First-principles data

When CaRhSn2 in Cmcm is calculated with r2SCAN, the density is 7.11 g/cm³, the energy above competing phases is -31 meV/atom, the cohesive energy is 4.21 eV/atom and the states at Fermi level is 0.35 per eV per atom.

When Mn₃NiMgO₈ in R3̄m is calculated with r²SCAN+U, the density is 4.47 g/cm³ and the energy above competing phases is 43 meV/atom.

When MnCoB3 in Cmcm is calculated with r2SCAN, the density is 6.31 g/cm³, the energy above competing phases is 28 meV/atom, the cohesive energy is 5.60 eV/atom and the states at Fermi level is 0.30 per eV per atom.

When AgHg2GaSe4 in I-4 is calculated with r²SCAN+rVV10, the density is 6.96 g/cm³, the energy above competing phases is 19 meV/atom and the cohesive energy is 2.68 eV/atom.

When Li2ZnSnS4 in Pc is calculated with r2SCAN, the density is 3.16 g/cm³, the energy above competing phases is -18 meV/atom and the cohesive energy is 3.52 eV/atom. When Li2ZnSnS4 (phase not stated) is measured, the density is 3.173 g/cm³ (calculated from X-ray cell).

When Ag3Au4 in Immm is calculated with r2SCAN, the density is 15.13 g/cm³, the energy above competing phases is 4 meV/atom, the cohesive energy is 3.23 eV/atom and the states at Fermi level is 0.26 per eV per atom.

When Bi₃O₂S₃ in I4/mmm is calculated with r²SCAN+rVV10, the density is 7.63 g/cm³, the energy above competing phases is 31 meV/atom and the cohesive energy is 3.66 eV/atom.

We ran r2SCAN on Hf2Pd3Cu in P4mm and found that its density is 12.50 g/cm³, its energy above competing phases is -17 meV/atom, its cohesive energy is 5.52 eV/atom and its states at Fermi level is 0.30 per eV per atom.